Simulation summary

rev-vdW-DF2 gives Cd2HgS3 [Cmc21, #36] a mean atomic volume of 26 A^3/atom.
r2SCAN meta-GGA predicts that SrPbHf2Si6O18 [P312, #149] has a mean atomic volume of 14 A^3/atom.
SCAN predicts that neutral cobalt on the boron site (CoB) in YCo3B2 [P6/mmm, #191] (36 atoms per supercell, pure elements as reference) (remark: doubtful: it includes the strain energy of another functional's geometry) has a ΔE_f of 1.8 eV.
Experiment gives bulk ZnS (2H, P63mc) a band gap of 3.91 eV (2 K, gap at Gamma). HSE06@PBE gives a (10-10) slab of wurtzite ZnS [P63mc, #186] (9.8-Å-thick slab) a calculated minimum direct band gap of 3.517 eV.
PET-MAD-S 1.6 (machine-learned potential) gives a (110) slab of AuInSn [I4mm, #107] (7.0-Å-thick slab) a surface energy γ of 0.4 J m⁻².
r2SCAN meta-GGA predicts that the (100) surface of Ni3AuIn2 [I4mm] (5.8 Å film) (remark: doubtful: it includes the strain energy of another functional's geometry) has a surface energy γ of 1.2 J m⁻².
PBE0@PBE gives ordered BiSbS0.5Te0.5Se2 [Pm, #6] a calculated energy gap of 1.1 eV.
GGA-PBE gives a (100) slab of LuNi2B2C [I4/mmm, #139] (7.0-Å-thick slab) an electron work function of 4.3 eV.
GGA-PBEsol predicts that GaBAl2As2Sb2 [Cm] has a minimum interatomic distance of 2.090 Å.
DFT-LDA gives the (11-20) surface of Ga2Al2SbAs3 [R3m] (10.4 Å film) an electron affinity (EA) of 4.4 eV.
GGA-PBEsol predicts that a (001) slab of MoSi2-type Au2Al (13.1-Å-thick slab) has an electron work function of 4.9 eV.
r2SCAN meta-GGA gives a (100) slab of RuNiGe2 [P21, #4] (4.8-Å-thick slab) a calculated energy gap of 0.0 eV.
MACE-MPA-0 (machine-learned potential) predicts that a neutral missing calcium atom (VCa) in rocksalt CaTe (Te-rich case, periodic cell with 32 atoms) has a ΔE_f of 0.6 eV.
GGA-PBE predicts that a (11-20) slab of delta′-NbN [P63/mmc, #194] (10.4-Å-thick slab) has a surface energy γ of 2.5 J m⁻².
GGA-PBE predicts that a (11-20) slab of VGe2Sb [R3m, #160] (5.5-Å-thick slab) has a mean density of states in a window of roughly ±0.2 eV centred on E_F of 0.498 states/eV per atom.
GGA-PBEsol predicts that Ga5AlP4As2 [P3m1, #156] has a heat of formation of -0.4 eV atom⁻¹.